compound  space group  system  theory  result
K3NaGe2Si2  Pnma  -  r2SCAN  volume 31.5 A^3/atom
monoclinic La2Ge2VN5  C2  -  r2SCAN  calculated smallest direct gap 1.43 eV
tetragonal Ga4In5Cs3  I-4m2  -  r2SCAN+rVV10  rigidity modulus 25 GPa; Young's modulus of elasticity 59 GPa
CoTe  C2/m  -  r2SCAN  B0 23 GPa
orthorhombic FeNbGe  Pnma  double counting: fixed, kelvin: 600  PBEsol+DMFT at 600 K with a fixed double counting  percentage of magnetic-ion-derived states at the poorer edge of the DMFT gap Eg, reported as 0 if Eg is zero or set by a wide band 0.00 %
tetragonal V3Li2O5  P42/m  transition: Néel  r2SCAN+U fit to orders, Monte Carlo  Néel temperature from energy mapping 507 K
triclinic Ta7Zr2Sc2C9  P-1  -  r2SCAN  B0 233 GPa
gamma-SnCsBr3  -  -  r2SCAN  B0 21 GPa
monoclinic VF5  P21  spin polarisation off  r2SCAN+U+rVV10  calculated density 2.97 g/cm^3
BaNb2Co2As4  P21/m  -  r2SCAN  ΔEf -0.67 eV per atom
tetragonal NbO2F  P4mm  -  a fit to the RPA's screening (on r2SCAN's bands)  screening wave vector 1.16 Å⁻¹
orthorhombic IrO7N2  Cmcm  -  r2SCAN+rVV10  volume 11.7 A^3/atom